Formula, Case, Method, avg. d(Ru–O_carboxyl) [Å], d_avg(Ru–OH₂) [Å], Number of H-bonds donated by the solute to the outer waters, Total number of HBs accepted from the outer solvating waters
Ru(C2H3O2)(H2O)5⁺ (aq), "octahedral, singlet, ligand bound by 1 carboxyl O; ligand, in any protonation state: acetate", B3LYP-D4/C-PCM with 12 explicit outer waters, 2.104, 2.155, 8, 6